Within PBEsol, Pt diffusing interstitially in theta-alumina (space group C2/m, no. 12) (path: the lowest for long-range travel along one line, charge 0) (remark: not checked against measurements) is found to have a lowest principal value of the saddle's elastic dipole less the ground state's orientation average (positive if it expands the crystal) of -2.3 eV, a middle principal value of the saddle's elastic dipole less the ground state's orientation average (positive if it expands the crystal) of 1.0 eV and a highest principal value of the saddle's elastic dipole less the ground state's orientation average (positive if it expands the crystal) of 8.1 eV.
Within HSE06, Sn on Hf's site next to interstitial N in monoclinic HfO2 (space group P21/c) (charge +2, spin 1/2, about C1 symmetry, nucleus: Sn with 6 O at 2.03 to 2.29 Å, part of the defect, 3.3 Å from the atom with the most spin) (remark: the isotropic part lacks core polarization) is found to have a principal ¹¹⁹Sn hyperfine value (smallest in size) of -33.7 MHz, a principal ¹¹⁹Sn hyperfine value (middle in size) of -34.8 MHz and a principal ¹¹⁹Sn hyperfine value (largest in size) of -48.9 MHz.
Within PBEsol (partly with r2SCAN force constants) + T-matrix, Na on Al's site in zinc-blende AlP (space group F-43m) (charge -2) (remark: not checked against measurements; the defect's scattering is probably a little low; a charged defect's resonance can depend on the cell's size) is found to have a lowest resonant phonon-scattering frequency (sharp or broad, from the scattering phase shifts) of 2.1 THz.
An In atom (bonded to 6 O; to 5 O without the defect; 3.50 Å from the defect) at an O vacancy holding two H (charge +2; as one H on metal and a hydroxyl; the missing O was bonded to 4 In; nearest metals In at 1.9 Å, In at 2.0 Å, In at 2.4 Å, In at 2.6 Å and In at 3.3 Å) in amorphous In-Zn mixed oxide with a molar In-to-Zn ratio of 2:1 was studied in LAK on r2SCAN geometries (remark: such values missed their lab check, which had only other elements; a learned potential made the glass; includes a lasting rearrangement of the glass), where its quadrupole coupling C_Q of ¹¹⁵In equals -135 MHz.